Calculated properties

formula & space group & system & method & longitudinal elastic modulus (AMSET input) [GPa] \\
\hline
LaInO3 & P63cm & - & strained cells' stresses (r²SCAN) & 211 \\
Ba₄Cu₂O₇ & P2₁/c & - & strained cells' stresses (r²SCAN+U) & 146 \\
ordered AlSb₀.₇₅As₀.₂₅ & P4̄3m & - & strained cells' stresses (r²SCAN+rVV10) & 107 \\
stannite CuZn2GaSe4 & I-42m & temperature: 600, bands: hse06, carriers: holes, doping: 19 & strained cells' stresses (r²SCAN) & 110 \\
Ca₂P₂Se₆ & P2₁/c & temperature: 300, bands: hse06, carriers: electrons, doping: 19 & strained cells' stresses (r²SCAN) & 57 \\
ordered In₀.₅Al₀.₅Sb & I4̄2d & temperature: 900, bands: hse06, carriers: holes, doping: 19 & strained cells' stresses (r²SCAN+rVV10) & 88 \\
Ba2ZnS3 & Pnma & - & strained cells' stresses (r²SCAN+rVV10) & 88 \\
Al₂CaP₂ & P6₃/mmc & - & strained cells' stresses (r²SCAN+rVV10) & 145 \\
Na3CuTe2 & Pnma & temperature: 600, bands: hse06, carriers: electrons, doping: 19 & strained cells' stresses (r²SCAN+rVV10) & 39 \\
Ca₃Se₄Sn & R3̄m & temperature: 600, bands: hse06, carriers: holes, doping: 19 & strained cells' stresses (r²SCAN+rVV10) & 100 \\
Ag₂GeMgTe₄ & I4̄ & temperature: 900, bands: hse06, carriers: electrons, doping: 19 & strained cells' stresses (r²SCAN) & 60 \\
ordered AgIn₀.₅Al₀.₅SeS & C2 & - & strained cells' stresses (r²SCAN) & 78 \\
BO₃SbSr₃ & P6₃/mmc & - & strained cells' stresses (r²SCAN+rVV10) & 113 \\
Cu₃NbSe₂Te₂ & Cmm2 & - & strained cells' stresses (r²SCAN) & 69 \\
Ga2SnTe & I-42d & - & strained cells' stresses (r²SCAN+rVV10) & 82 \\
Ag₂AlBS₄ & I4̄ & - & strained cells' stresses (r²SCAN) & 114 \\
Ag2Ga2SeS3 & C2 & temperature: 600, bands: hse06, carriers: holes, doping: 19 & strained cells' stresses (r²SCAN) & 90 \\
MgO₄Te & P2/c & temperature: 900, bands: hse06, carriers: holes, doping: 19 & strained cells' stresses (r²SCAN+rVV10) & 263 \\
chalcopyrite As₂BeSi & - & - & strained cells' stresses (r²SCAN) & 169 \\
monazite-type lanthanum orthovanadate & - & temperature: 900, bands: hse06, carriers: electrons, doping: 19 & strained cells' stresses (r²SCAN) & 162 \\
Ag2Ga2TeS3 & C2 & - & strained cells' stresses (r²SCAN) & 84 \\
Cu₂GeS₃TeZn & P1 & temperature: 600, bands: hse06, carriers: electrons, doping: 19 & strained cells' stresses (r²SCAN) & 118 \\
KNbSe2 & P63/mmc & - & strained cells' stresses (r²SCAN+rVV10) & 124 \\
N₃VZn₂ & Cmc2₁ & - & strained cells' stresses (r²SCAN) & 260 \\